First-principles data

Calculations on Ag2BaSiSe3S (P1, triclinic) with r2SCAN+rVV10 shifted to the HSE06 gap yield a refractive index at 589 nm (at 46° from a) of 2.58, a refractive index at 589 nm (at 51° from b) of 2.75 and a refractive index at 589 nm (at 56° from c) of 2.78.
Calculations on PbBaK2F8 (P2/m, monoclinic) with r2SCAN yield a hole mass (at 5° from c) of 2.7 m_e and a hole mass (at 5° from the normal to the bc plane) of 13 m_e.